| Crystal | Symmetry | Theory | Result |
|---|---|---|---|
| NaKGe<sub>2</sub>Cl<sub>6</sub> | C2/c | r2SCAN+rVV10 | average Bader volume of K 20.4 Å^3; average Bader volume of Na 10.0 Å^3; average Bader volume of Ge 23.0 Å^3; average Bader volume of Cl 32.4 Å^3 |
| Sr<sub>2</sub>Pt<sub>7</sub>ZnP<sub>3</sub> (strontium platinum zinc phosphide) | I-4m2 | r2SCAN meta-GGA | unscreened free-electron (Drude) plasma energy 2.57 eV; smallest principal Drude plasma energy ħω_p 1.21 eV; lowest plasmon excitation energy 14.78 eV; LSPR quality factor −ε′/ε″ (λ = 633 nm) 0.12; solar absorptivity of the opaque material 42 %; visible light transmittance of a 10 nm film 28 % |
| ThTa<sub>2</sub>O<sub>7</sub> (thorium tantalum oxide) | C2/m | r2SCAN meta-GGA | calculated minimum direct band gap 3.22 eV; calculated E<sub>g</sub> (with SOC) 3.21 eV |
| KFeF4 | Pnma | r2SCAN+U | mean Fe spin moment together with the spin it induces in its surroundings 5 μ_B |